First-principles data

Formula  Symmetry  Case  Theory  Remark  Result
Ta7S12  P-31m, no. 162  -  r2SCAN+rVV10  -  exfoliation energy excluding the vdW contribution 5.9 meV/Å^2
Sc6IrAg5(132)  Cmmm, no. 65  -  r2SCAN meta-GGA  -  specific surface energy 1.24 J/m²
Rb2ZnSnS4(101)  I-4, no. 82  -  r2SCAN meta-GGA  -  specific surface energy 0.39 J/m²
FeCo3(110)  Pm-3m, no. 221  -  r2SCAN meta-GGA  -  specific surface energy 2.70 J/m²
LaNiCuSn2(101)  P4/nmm, no. 129  no spin  r2SCAN meta-GGA  -  workfunction 3.26 eV
barium tin tetrafluoride  P4/nmm, no. 129  -  HSE06+D3  -  enthalpy of formation -3.24 eV atom⁻¹
tungsten diarsenide  C2/m, no. 12  -  r2SCAN meta-GGA  -  shear modulus 95 GPa; Young's modulus (Y) 238 GPa
InAlTe3  Cc  -  r2SCAN meta-GGA  -  bulk modulus K 24 GPa
Mg2Ge3O8  P4332  neutral Ge vacancy  r2SCAN meta-GGA  -  ΔM_tot per vacancy 2 μB
Hf7RuO16(110)  P1, no. 1  -  r2SCAN meta-GGA  may be polar  specific surface energy 1.60 J/m²
GdAu2  I4/mmm, no. 139  -  r2SCAN meta-GGA  -  enthalpy of formation -0.85 eV atom⁻¹
Hf3Ru3GeSb2  P-62m, no. 189  -  r2SCAN meta-GGA  -  volume 17.8 A^3/atom